Simulation summary

Formula; Space group; Functional; Result
Cs₂O₉P₂U; Pmmn; r2SCAN shifted to the HSE06 gap; "refractive index for 589 nm light polarised parallel to the a-axis 1.65; b-axis refractive index at 589 nm 1.64; index of refraction along c at a wavelength of 589 nm 1.70"
La2Zn2Ga; C2/m; r²SCAN; E_form -0.5 eV atom⁻¹